DFT results

Crystal	Space group	System	Functional	Remark	Result	experiment
HgNaF3	R3c	-	r²SCAN+D3(BJ)-ATM	-	mean atomic volume 14.5 Å³ per atom	-
SnAt2	-	In(Sn) in a sheet, substituted fraction x = 1/12	HSE	-	valence band maximum below the vacuum level 5.30 eV	-
(100)-oriented Ca2AsH surface	P4/nmm	8.7 Å thick film	HSE03	-	valence band maximum below the vacuum level 3.20 eV	-
(010)-oriented Al2Co3Ti surface	Cmmm	12.2 Å thick film	r²SCAN	-	magnetic moment per atom 0.23 μB/atom	-
AlIr2Mo	P4/mmm	-	r²SCAN	-	calculated band gap 0.00 eV	-
BaCaAu2As2	P-3m1	neutral Ca-on-Ba antisite, 24-atom cell	HSE	-	calculated HOMO-LUMO energy gap ΔE_HL 0.000 eV	-
Ge2Se3	R-3m	Sb(Se) (6-fold site), substituted fraction x = 1/21	PET-OMat-S (machine-learned potential)	doubtful: it includes the strain energy of another functional's geometry	energy of substitution 0.52 eV	-
α-V2O5	Pmmn	Zn substituting for V, 1 in 8	HSE	-	calculated largest energy gap near the Fermi level 1.165 eV; calculated HOMO-LUMO energy gap ΔE_HL 0.497 eV; total spin moment per cell 3 μB; maximum atom-resolved spin moment 1.514 μB	undoped V2O5 (orthorhombic, Pmmn): optical gap 2.2 eV (single crystal, optical absorption edge)
Ga3AlRu2	C2	-	HSE	doubtful: two programs disagree under PBEsol	E_mix (ref. RuAl2 and RuGa2, both Fddd) -5.062 meV per atom	-
(100)-oriented Mo4V3 surface	I4/mmm	7.6 Å thick film	BEEF-vdW	-	calculated band gap 0.00 eV	-
MgZnGa4O8	C2/m	Cd substituting for Ga (4-fold site), 1 in 8	SevenNet-l3i5 (machine-learned potential)	-	energy of substitution 3.62 eV	-
Ga2BAs3	I-4m2	(100) surface, 9.4 Å film	r²SCAN+D3(BJ)	doubtful: the gap is so narrow that the bands may be crossed or inverted	calculated band gap 0.06 eV	-